crystal, system, theory, remark, result
free-standing (100) slab of antipolar orthorhombic (Pbca) Hf0.5Zr0.5O2 with 6 cation layers, "alternating Hf/Zr planes, 2 F substituting for each of 2 O per 27 Å² per side, indexed to a 10.0 × 5.2 × 5.1 Å cell", HSE06 on r²SCAN+rVV10 geometries, not checked against measurements; the k-mesh can miss a band edge, average bulk-based EA of the two surfaces 3.13 eV
freestanding (100)-oriented nonpolar Pbcn ZrO2 thin film with a thickness of 8 cation layers, "hkl relative to a 5.0 Å × 5.6 Å × 5.2 Å cell, unpassivated", HSE06 on r²SCAN+rVV10 geometries, not checked against measurements; the Pbcn crystal isn't quite a minimum; it may have no barrier to the lower form; only metastable; the k-mesh can miss a band edge, average bulk-based EA of the two surfaces 2.57 eV
a free-standing (100) film of 6 cation layers cut from monoclinic (P21/c) HfO2, with 1 × (O replaced by NH) on each face per 27 Å² cell, one-shot HSE06 on r²SCAN+rVV10 orbitals and geometries, not checked against measurements; sensitive to the arrangement of H; the k-mesh can miss a band edge, average bulk-based EA of the two surfaces 1.33 eV
free-standing brookite TiO2 nanosheet with (010) faces and 8 cation layers, "hkl relative to a 9.2 Å × 5.4 Å × 5.1 Å cell, unpassivated", one-shot HSE06 on r²SCAN+rVV10 orbitals and geometries, not checked against measurements; one-shot gaps come out too wide in this compound; the k-mesh can miss a band edge, mean electron affinity of the two faces 3.75 eV; calculated E_gap (counting any surface states) 4.47 eV